Simulation summary

Formula; Symmetry; System; Theory; Result
V2IrRh; Cmmm; 1 + 1 superlattice; PET-OMat-S (machine-learned potential); "shear modulus (Hill average) 89.56 GPa; Young's modulus (Hill average) 238.4 GPa; Poisson's ratio (Hill average) 0.331; longitudinal speed of sound in a polycrystal 5.444 km/s; transverse speed of sound in a polycrystal 2.736 km/s; elastic Debye temperature 381.1 K"
Co2NiPdSi4; P1, triclinic; 1/1 SL; PET-OMat-S (machine-learned potential); "shear modulus (Hill average) 64.86 GPa; Young's modulus (Hill average) 174.8 GPa; highest zone-centre vibration of the computed cell 383.3 cm⁻¹; Poisson's ratio (Hill average) 0.348; longitudinal speed of sound in a polycrystal 6.335 km/s; transverse speed of sound in a polycrystal 3.062 km/s"
CaMgSbH; P-6m2, hexagonal; -; PET-MAD-S 1.6 (machine-learned potential); "shear modulus (Hill average) 18.28 GPa; Young's modulus (Hill average) 48.47 GPa; highest zone-centre vibration of the computed cell 648.4 cm⁻¹; Poisson's ratio (Hill average) 0.326; longitudinal speed of sound in a polycrystal 4.338 km/s; transverse speed of sound in a polycrystal 2.205 km/s"
Pd2Pt2NiCu3; P4/mmm, tetragonal; 2/2 SL; EAM (force field); "shear modulus (Hill average) 49.13 GPa; Young's modulus (Hill average) 134.4 GPa; elastic constant C11 214.7 GPa; elastic constant C12 147.9 GPa; elastic constant C13 152.9 GPa; elastic constant C33 188.2 GPa"
BaEuZn4Si3Ge; Cm; 2 + 2 superlattice; MACE-MPA-0 (machine-learned potential); "shear modulus (Hill average) 36.65 GPa; Young's modulus (Hill average) 90.28 GPa; Poisson's ratio (Hill average) 0.232; longitudinal speed of sound in a polycrystal 4.248 km/s; transverse speed of sound in a polycrystal 2.511 km/s; elastic Debye temperature 304.0 K"
Nb2NiRu; P4/mmm; 1 + 1 superlattice; SevenNet-l3i5 (machine-learned potential); "shear modulus (Hill average) 26.43 GPa; Young's modulus (Hill average) 76.07 GPa; elastic constant C11 238.1 GPa; elastic constant C12 170.0 GPa; elastic constant C13 208.4 GPa; elastic constant C33 276.1 GPa"
Al2NbVO8; F-43m, cubic; 1/1 SL; PET-MAD-S 1.6 (machine-learned potential); "shear modulus (Hill average) 60.42 GPa; Young's modulus (Hill average) 164.1 GPa; highest zone-centre vibration of the computed cell 1053 cm⁻¹; Poisson's ratio (Hill average) 0.358; longitudinal speed of sound in a polycrystal 8.394 km/s; transverse speed of sound in a polycrystal 3.944 km/s"
NbMoAs2; Pc, monoclinic; 2/2 SL; PET-MAD-S 1.6 (machine-learned potential); "shear modulus (Hill average) 93.89 GPa; Young's modulus (Hill average) 235.8 GPa; Poisson's ratio (Hill average) 0.256; longitudinal speed of sound in a polycrystal 5.856 km/s; transverse speed of sound in a polycrystal 3.355 km/s; elastic Debye temperature 432.8 K"
ZrGeO4; Cmmm; -; rigid-ion Morse (force field); "shear modulus (Hill average) 135.2 GPa; Young's modulus (Hill average) 348.5 GPa; highest zone-centre vibration of the computed cell 956.4 cm⁻¹; Poisson's ratio (Hill average) 0.288; longitudinal speed of sound in a polycrystal 8.932 km/s; transverse speed of sound in a polycrystal 4.870 km/s"
SrCo2Ga; Pmmn, orthorhombic; -; MACE-MPA-0 (machine-learned potential); "shear modulus (Hill average) 20.86 GPa; Young's modulus (Hill average) 54.67 GPa; highest zone-centre vibration of the computed cell 276.6 cm⁻¹; Poisson's ratio (Hill average) 0.310; longitudinal speed of sound in a polycrystal 3.674 km/s; transverse speed of sound in a polycrystal 1.926 km/s"
InBiTeSe; R3m, rhombohedral; 1/1 SL; r2SCAN; "shear modulus (Hill average) 21.07 GPa; Young's modulus (Hill average) 51.77 GPa; Poisson's ratio (Hill average) 0.228; longitudinal speed of sound in a polycrystal 2.911 km/s; transverse speed of sound in a polycrystal 1.727 km/s; elastic Debye temperature 181.0 K"
Mo2Ni3Pt3; R-3m, rhombohedral; 1/1 SL; SevenNet-l3i5 (machine-learned potential); "shear modulus (Hill average) 78.16 GPa; Young's modulus (Hill average) 211.3 GPa; Poisson's ratio (Hill average) 0.352; longitudinal speed of sound in a polycrystal 4.928 km/s; transverse speed of sound in a polycrystal 2.356 km/s; elastic Debye temperature 326.9 K"
CaPd2GeSi; I4mm, tetragonal; -; MACE-MPA-0 (machine-learned potential); "shear modulus (Hill average) 32.18 GPa; Young's modulus (Hill average) 86.08 GPa; elastic constant C11 134.7 GPa; elastic constant C12 43.46 GPa; elastic constant C13 78.21 GPa; elastic constant C33 133.0 GPa"
La2Ce2Au3Ga; Pmm2, orthorhombic; 1/1 SL; PET-OMat-S (machine-learned potential); "shear modulus (Hill average) 9.15 GPa; Young's modulus (Hill average) 25.92 GPa; highest zone-centre vibration of the computed cell 142.2 cm⁻¹; Poisson's ratio (Hill average) 0.417; longitudinal speed of sound in a polycrystal 2.619 km/s; transverse speed of sound in a polycrystal 0.990 km/s"
MgCdScN; P2/m; 1 + 1 superlattice; PET-MAD-S 1.6 (machine-learned potential); "shear modulus (Hill average) 34.97 GPa; Young's modulus (Hill average) 88.68 GPa; Poisson's ratio (Hill average) 0.268; longitudinal speed of sound in a polycrystal 4.923 km/s; transverse speed of sound in a polycrystal 2.772 km/s; elastic Debye temperature 351.3 K"
MgYCuAs2; P3m1, trigonal; -; PET-OMAD-S (machine-learned potential); "shear modulus (Hill average) 39.72 GPa; Young's modulus (Hill average) 100.8 GPa; elastic constant C11 142.2 GPa; elastic constant C12 46.86 GPa; elastic constant C13 45.28 GPa; elastic constant C33 104.0 GPa"